Simulation summary

orthorhombic GaZn₂AgS₄ (Ama2) by HSE06 => formation energy per atom -0.73 eV/atom
tetragonal SnAuPd₂ (P4/mmm) by r2SCAN+SOC => formation energy per atom -0.32 eV/atom
orthorhombic CdMn₂O₄ (cadmium manganite) (Imma) by LDA (remark: doubtful: it includes the strain energy of another functional's geometry) => formation energy per atom -1.46 eV/atom
tetragonal MgZrF₆ (magnesium hexafluorozirconate) (P4/mmm) by OFR2 => formation energy per atom -3.37 eV/atom
tetragonal GaAlMn₂ (P4/mmm) by HSE06 (remark: doubtful) => formation energy per atom -0.12 eV/atom
hexagonal CdPd₂ (P6₃/mmc) by LDA (remark: doubtful: it includes the strain energy of another functional's geometry) => formation energy per atom -0.30 eV/atom
cubic AgPd₂Mg (Fm-3m) by r2SCAN+D3(BJ) => formation energy per atom -0.45 eV/atom
tetragonal Al₆NiIrRu₄ (P4mm) by SevenNet-l3i5 (machine-learned potential) => formation energy per atom -0.74 eV/atom
orthorhombic TaTiCrC₃ (Imm2) by PBEsol => formation energy per atom -0.48 eV/atom
orthorhombic Co₃B₂ (Imma) by PBEsol => formation energy per atom -0.09 eV/atom
orthorhombic PbCdK₂ (Cmcm) by PET-MAD-S 1.6 (machine-learned potential) => formation energy per atom -0.28 eV/atom
TiPtPb (F-43m) by r²SCAN => formation energy per atom -0.63 eV/atom
rhombohedral VRe₃S₄Te₄ (R3m) by r²SCAN => formation energy per atom -0.54 eV/atom
ZnHg2S2Se (C2) by PBEsol => formation energy per atom -0.31 eV/atom
cubic ScLiRb₂H₆ (Fm-3m) by HSE06 => formation energy per atom -0.34 eV/atom
rhombohedral Ta₂TiCr₂C₅ (R3m) by SevenNet-l3i5 (machine-learned potential) => formation energy per atom -0.38 eV/atom